PBEsol gives a neutral missing nitrogen atom (site 3 of 4) in AlB6N7 [C2] (56-atom cell) a net spin magnetisation per cell of 1 Bohr magnetons and a maximum site-projected spin moment of 0.085 Bohr magnetons.